First-principles data

With SCAN, we obtain for a Bi_{Ge} center in monoclinic GeSi2N4 [Cc] (1 in 4) a net spin moment of the cell of 1 μB and a largest spin moment on one atom of 0.199 μB.

With r2SCAN, we obtain for N substituting for O (next to 2 Al and 2 Y) in YAlO3 [R32] (16.7% N) a lattice constant a of 5.383 Å, a lattice constant c of 13.96 Å, a mean distance from the doped site to its 4 nearest neighbours of 2.106 Å and a change in volume per atom of 2.327 %.

With optB88-vdW, we obtain for trigonal WNbSe2Te2 [P3m1] (remark: doubtful: the average over energy may be far from the value at the Fermi level itself, and can even change the other way) a density of states within about 0.4 eV of the Fermi level of 0.465 states/eV per atom.

With PBEsol, we obtain for the (001) B1 aluminium nitride surface (4.0 Å film) a surface energy of 1.53 J/m².

Calculations on the (11-20) rhombohedral nickel trialuminide surface [R-3m] (5.7 Å film) with PBE yield a mean distance to the nearest neighbour of 2.481 Å, a distance between the film's outermost nuclei of 4.362 Å and a shortest distance between two atoms of 2.336 Å.

Calculations on trigonal ReW3S6Se2 [P3m1] with PBE yield a largest spin moment on one atom of 0.000 μB and a spin polarisation near the Fermi level of 20.37 %.

Calculations on a Ge_{P} center in 2H-aluminum monophosphide (1 in 18) with PET-OMat-S (machine-learned potential) yield a substitution energy of 2.13 eV.

With PBEsol, we obtain for a Cs_{Ba} center (7-fold site) in orthorhombic Ba3AlAs3 [Cmce] (1 in 12) a lattice constant a of 19.81 Å, a lattice constant b of 6.827 Å, a lattice constant c of 13.26 Å, a mean distance from the doped site to its 7 nearest neighbours of 3.511 Å and a change in volume per atom of 0.965 %.

Calculations on the (110) B2 LuAu surface [Pm-3m] (14.8 Å film) with PET-OMat-S (machine-learned potential) yield a surface energy of 0.95 J/m².

Calculations on orthorhombic MnCoSi with PBE yield a net magnetic moment of 1.17 μB per atom.

Calculations on a neutral P-on-In antisite in CuPt-ordered InAlP2 [R3m] (28-atom cell) with PBEsol0 yield a calculated gap between filled and empty levels of 1.644 eV.

Calculations on the (100) orthorhombic SrSbBr surface [Fdd2] (3.7 Å film) with PBEsol (remark: doubtful: the cells may differ in a second way, such as a distortion that only some of them made, so their differences needn't come from the stated change) yield an ionization potential of 4.52 eV.

Calculations on a two-dimensional (2D) nanosheet of monoclinic ordered Sn0.5Ge0.5Se [P2_1/m] (2 layers) with SCAN yield a mean electron effective mass of 0.18 electron masses.

With PBE, we obtain for a Pb_{Si}⁰ center in orthorhombic SnPb2SiGe4 [Amm2] (32-atom cell, from the pure elements) a formation energy of 0.00 eV.

Calculations on monoclinic yttrium orthoniobate [P2_1] with vdW-DF-C09 (remark: doubtful: it includes the strain energy of another functional's geometry) yield a formation energy of -3.40 eV per atom.

With PET-OMat-S (machine-learned potential), we obtain for an In_{Si} center in monoclinic CdSnSi2O7 [C2] (1 in 6) a substitution energy of 6.37 eV.

Experimentally, Si0.5Ge0.5 (alloy, amorphous) has an optical gap of 1.45 eV (film, hydrogenated a-Si,Ge:H, about 50 at.% Ge, glow discharge, Tauc plot). With HSE06@PBE, we obtain for SiGe [Pmma] a calculated band gap of 0.84 eV.

Calculations on the (100) surface of Pb4S2SeTe [C2/m] (21.1 Å film) with r2SCAN yield a calculated smallest direct gap of 1.008 eV.

With PBE0, we obtain for rhombohedral Na2Li2Ta3NbO12 [R3] a calculated band gap of 5.62 eV.

With PBEsol, we obtain for tetragonal K2NO8I [I-4m2] (remark: doubtful: the average over energy may be far from the value at the Fermi level itself, and can even change the other way) a density of states within about 0.4 eV of the Fermi level of 0.635 states/eV per atom.

With PBE+D3(BJ), we obtain for a V_{Mo}⁰ center in trigonal MoNbS2Se2 [P3m1] (24-atom cell, from the pure elements) a formation energy of 5.47 eV.

Calculations on the (100) tetragonal Cs2TiBrICl4 surface [I4mm] (3.7 Å film) with PBE (remark: doubtful: it includes the strain energy of another functional's geometry) yield a surface energy of 0.05 J/m².

Calculations on the (11-20) trigonal HgCd2S2Se surface [P3m1] (8.5 Å film) with HSE06 yield an ionization potential of 6.33 eV.

Calculations on tetragonal Ba2SnPbO6 [I4/m] with SevenNet-l3i5 (machine-learned potential) (remark: doubtful: the cell and its end members may not have kept one structure) yield an energy of mixing from BaPbO3 and BaSnO3 in the I4/mcm structure of 12.99 meV/atom.